HSE06 run on ZrHfO4 [Pc], oxygen-silicon pair (O_i–Si_Hf), polar orthorhombic phase, Hf and Zr in alternate (001) planes, charge -1, spin 1/2, about C1 symmetry, nucleus: Zr with 8 O at 2.13 to 2.45 Å, 2.29 Å from the atom with the most spin (remark: this charge is never the stable one; the isotropic part lacks core polarization) finished: axial hyperfine parameter b of ⁹¹Zr (defined by A∥ = a + 2b) = 0.75 MHz
DD-PBE0 on HSE06 geometries run on monoclinic ZrO2 [P21/c], N on O's site next to Sc on Zr's site, charge +1, spin 1/2, on the O site with 3 Zr at a mean 2.09 Å, about C1 symmetry, nucleus: Zr with 7 O at 2.04 to 2.29 Å, 3.11 Å from the atom with the most spin (remark: the isotropic part lacks core polarization) finished: axial hyperfine parameter b of ⁹¹Zr (defined by A∥ = a + 2b) = -2.92 MHz